Simulation summary

1. CaCd15Ge15SiAs32 [P1]: HSEsol volumetric mass density 5.48 g/cm³, signed distance to the hull of all other phases (positive above) 51 meV atom⁻¹
2. rhombohedral ZnCr4TeS7 [R3m]: DFT (r2SCAN) volumetric mass density 4.22 g/cm³, signed distance to the hull of all other phases (positive above) 119 meV atom⁻¹, cohesive energy 3.81 eV atom⁻¹, DOS at EF 0.16 per eV per atom
3. tetragonal La2BeAl2O7 [P-421m]: DFT (r2SCAN) volumetric mass density 4.90 g/cm³, signed distance to the hull of all other phases (positive above) 88 meV atom⁻¹, cohesive energy 6.65 eV atom⁻¹
4. trigonal Mn2Co3Ge [P-3m1]: DFT (r2SCAN) volumetric mass density 8.66 g/cm³, signed distance to the hull of all other phases (positive above) 19 meV atom⁻¹, cohesive energy 4.31 eV atom⁻¹, DOS at EF 0.45 per eV per atom